{"compound": "intermetallic Nb2V3Ru", "space_group": "Cmmm", "method": "PET-OMAD-S (machine-learned potential)", "G_Hill [GPa]": 56.48, "modulus of elasticity (Hill average) [GPa]": 153.8, "maximum zone-centre vibrational frequency of the computational cell [cm-1]": 285.8, "enthalpy of mixing ΔH_mix from the Cmmm end members Nb5Ru and V5Ru [meV atom⁻¹]": 53.19, "VRH Poisson's ratio": 0.362, "polycrystalline longitudinal sound velocity [km/s]": 5.566}
{"compound": "Sr3CaO4", "space_group": "Pm-3m", "method": "SevenNet-0 (machine-learned potential)", "G_Hill [GPa]": 54.09, "modulus of elasticity (Hill average) [GPa]": 134.5, "elastic tensor component C11 [GPa]": 161.4, "elastic tensor component C12 [GPa]": 50.50, "elastic tensor component C44 [GPa]": 53.20, "VRH Poisson's ratio": 0.244}
{"compound": "intermetallic CaLa5Au6", "space_group": "Immm", "method": "MACE-MPA-0 (machine-learned potential)", "G_Hill [GPa]": 18.78, "modulus of elasticity (Hill average) [GPa]": 50.92, "VRH Poisson's ratio": 0.355, "polycrystalline longitudinal sound velocity [km/s]": 2.901, "polycrystalline transverse sound velocity [km/s]": 1.374, "Debye temperature (elastic) [K]": 154.1}
{"compound": "In2ZrF6 (indium zirconium fluoride)", "space_group": "P-3m1", "method": "rVV10", "G_Hill [GPa]": 8.38, "modulus of elasticity (Hill average) [GPa]": 22.21, "elastic tensor component C11 [GPa]": 31.50, "elastic tensor component C12 [GPa]": 24.04}
{"compound": "Zr3Nb2TaGe4 (zirconium niobium tantalum germanide)", "space_group": "P2/m", "method": "SevenNet-l3i5 (machine-learned potential)", "G_Hill [GPa]": 58.05, "modulus of elasticity (Hill average) [GPa]": 154.2, "maximum zone-centre vibrational frequency of the computational cell [cm-1]": 268.2, "enthalpy of mixing ΔH_mix from the P4/m end members Zr5TaGe4 and Nb5TaGe4 [meV atom⁻¹]": 5.808, "VRH Poisson's ratio": 0.328, "polycrystalline longitudinal sound velocity [km/s]": 5.190}
{"compound": "intermetallic BaLa2Co", "space_group": "P-3m1", "method": "PET-OMat-S (machine-learned potential)", "G_Hill [GPa]": 9.76, "modulus of elasticity (Hill average) [GPa]": 24.97, "elastic tensor component C11 [GPa]": 39.04, "elastic tensor component C12 [GPa]": 16.33, "elastic tensor component C13 [GPa]": 9.43, "elastic tensor component C33 [GPa]": 26.50}
{"compound": "ordered Pb2GeTe0.5Se2.5", "space_group": "C2/m", "method": "PET-OMAD-S (machine-learned potential)", "G_Hill [GPa]": 25.08, "modulus of elasticity (Hill average) [GPa]": 64.50, "maximum zone-centre vibrational frequency of the computational cell [cm-1]": 142.9, "VRH Poisson's ratio": 0.286, "polycrystalline longitudinal sound velocity [km/s]": 3.288, "polycrystalline transverse sound velocity [km/s]": 1.801}
{"compound": "Ta5NbW", "space_group": "Cm", "method": "PET-OMAD-S (machine-learned potential)", "G_Hill [GPa]": 35.78, "modulus of elasticity (Hill average) [GPa]": 100.7, "maximum zone-centre vibrational frequency of the computational cell [cm-1]": 186.8, "enthalpy of mixing ΔH_mix from the C2/m end members Ta6W and Nb6W [meV atom⁻¹]": -4.219, "VRH Poisson's ratio": 0.407, "polycrystalline longitudinal sound velocity [km/s]": 3.760}